GGA-PBEsol run on ordered In0.8Ga0.2P0.6Sb0.4 (No. 160), (0001) biaxial strain, ε = -1.5% finished: out-of-plane strain normal to (0001) = 0.938 %